First-principles data

* splitting of a free MoF5(SH) molecule into neutral MoF4(SH) and F fragments: B2GP-PLYP-D3(BJ)//ωB97X-D3(BJ) (remark: not checked against measurements) BDE(0 K) 3.14 eV
* gas-phase dissociation InH2(NHtBu) → InH2 + NHtBu: PBE0-D3(BJ)//ωB97X-D3(BJ) (remark: not checked against measurements) BDE(0 K) 2.88 eV
* the gas-phase dissociation MoO2Cl2(NMe3) → MoO2Cl2 + NMe3: B2GP-PLYP-D3(BJ)//ωB97X-D3(BJ) (remark: not checked against measurements) BDE(0 K) 1.00 eV
* splitting of a free SOF2 molecule into neutral SF2 and O fragments: B2GP-PLYP-D3(BJ)//ωB97X-D3(BJ) (remark: not checked against measurements) BDE(0 K) 5.46 eV
* the gas-phase dissociation SiMe2(OSiMe3)2 → SiMe2(OSiMe3) + OSiMe3, parent molecule: octamethyltrisiloxane: PBE0-D3(BJ)//ωB97X-D3(BJ) (remark: not checked against measurements) BDE(0 K) 5.80 eV
* reaction C2N2(g) → 2 CN(g), parent molecule: cyanogen: B2GP-PLYP-D3(BJ)//ωB97X-D3(BJ) (remark: not checked against measurements) BDE(0 K) 6.27 eV
* splitting of a free ReO2Cl2 molecule into neutral ReO2Cl and Cl fragments: CCSD(T)//ωB97X-D3(BJ) (remark: not checked against measurements; some of this molecule's thresholds have a large triples correction) BDE(0 K) 3.08 eV
* gas-phase ScS homolysis to Sc and S: PBE0-D3(BJ)//ωB97X-D3(BJ) (remark: not checked against measurements) BDE(0 K) 4.99 eV
* gas-phase dissociation ZrCl(OMe)2 → Zr(OMe)2 + Cl: B2GP-PLYP-D3(BJ)//ωB97X-D3(BJ) (remark: not checked against measurements; a ground state's spin is unsure) BDE(0 K) 5.52 eV
* the gas-phase dissociation GeMe3(OPh) → GeMe2(OPh) + CH3: ωB97M-V//ωB97X-D3(BJ) (remark: not checked against measurements) BDE(0 K) 3.42 eV
* gas-phase dissociation Hhfac → hfac + H, parent molecule: hexafluoroacetylacetone (enol), hfac: the neutral radical of the hexafluoroacetylacetonato ligand: ωB97M-V//ωB97X-D3(BJ) (remark: not checked against measurements) BDE(0 K) 4.19 eV
* the gas-phase dissociation Ag(O2CH) → Ag + O2CH: CCSD(T)//ωB97X-D3(BJ) (remark: not checked against measurements) BDE(0 K) 3.23 eV